With HSE06 hybrid DFT, we obtain for CoIn2 (space group I4/mcm) (remark: doubtful) a computed band gap of 0.00 eV.